Calculated properties

| compound | symmetry | method | lowest crystal-field (d-d) exciton energy calculated with the BSE [eV] |
|---|---|---|---|
| chromium(II) orthosilicate | Fddd, orthorhombic | the spin-polarised Bethe-Salpeter equation (on G0W0's levels from HSE06) | 1.49 |
| MgInCrO4 | Imma | the spin-polarised Bethe-Salpeter equation (on G0W0's levels from HSE06) | 1.85 |